CsCl-type PdIn, sodium substitutional on indium (Na_{In}), 1 out of 16 by r2SCAN (remark: doubtful) -> substitutional energy 0.36 eV
orthorhombic ZrNiSi2 (Cmcm, #63), (001) facet, film thickness 7.6 Å by PBEsol -> work function Φ 4.40 eV
HfMoZr4N6 (Pm) by rev-vdW-DF2 (remark: doubtful: it includes the strain energy of another functional's geometry) -> mixing energy relative to HfZr2N3 and MoZr2N3 in the P21/m structure -0.527 meV atom⁻¹
orthorhombic Ti15In6BiAs2 (Fmmm, #69) by PBEsol -> B0 119 GPa